Simulation summary

ordered Hf0.75Zr0.25C (space group P4/mmm)
functional: OFR2
average DOS within approximately ±0.4 eV of the Fermi level: 0.140 states/eV per atom

Pb2Sn2S3Te(100) (space group P-1), 13.8-Å-thick slab
functional: r²SCAN
z_max − z_min of the slab's atomic positions: 14.08 Å
min. internuclear distance: 2.678 Å

HfNAt (space group Pmmn)
functional: SCAN+rVV10
CBM effective mass: 0.39 m_e

MnMoP2 (space group P6_3/mmc), Mn_P (q = 0) center, 32-atom supercell
functional: PBEsol
mean outward relaxation of the nearest neighbours around the defect: 0.110 Å
largest host-atom relaxation distance: 0.227 Å

MgRh4Se8 (space group F-43m), (001) surface, 10.4 Å film
functional: r²SCAN
work function Φ: 5.61 eV

zinc indium selenide, two-dimensional structure
functional: r²SCAN
calculated HOMO-LUMO energy gap ΔEHL: 0.000 eV

Zr2N (space group I41/amd)
functional: r²SCAN
a: 4.522 Å
lattice parameter c: 9.632 Å
mass density: 6.624 g/cm³
average distance from each atom to its closest neighbor: 2.240 Å
min. internuclear distance: 2.240 Å

manganese disilicide(001) (space group I4/mmm), 11.0-Å-thick slab
functional: PBEsol
work function Φ: 4.60 eV

Sr2LaNbN4 (space group Pmn2_1), V_N (q = 0) center (site 1 of 3), pure-element reservoirs, 32-atom supercell
functional: mBEEF
remark: doubtful: it includes the strain energy of another functional's geometry
formation enthalpy: 3.70 eV

ordered In0.2Al0.8P(100) (space group I-4), 13.1-Å-thick slab
functional: HSE06
calculated direct band gap: 1.346 eV

Mn5Co6Ge (space group Immm), neutral Ge-on-Mn antisite (site 2 of 3), 24-atom cell, from the pure elements
functional: PBEsol
formation enthalpy: -0.69 eV

La5Ag4Cu (space group P4/mmm)
functional: PBEsol
minimum optical phonon frequency ω_min at the Γ point (imaginary modes negative): 28.91 cm-1

TlO3Cl(11-20) (space group R3m), 6.0-Å-thick slab
functional: HSE06
γ_surf: 0.07 J/m^2

LaH2F (space group P6_3mc)
functional: PBEsol
volume per atom: 12.1 Å³/atom

Cr2HfVN4(11-20) (space group R3m), 6.0-Å-thick slab
functional: PBEsol
average DOS within approximately ±0.2 eV of the Fermi level: 0.549 states/eV per atom
spin polarization ratio near the Fermi energy: 5.99 %
maximum site-projected spin moment: 1.691 μB

Ba2Mg2ScBi4(001) (space group C2/m), 14.4-Å-thick slab
functional: r²SCAN+SOC
work function Φ: 2.29 eV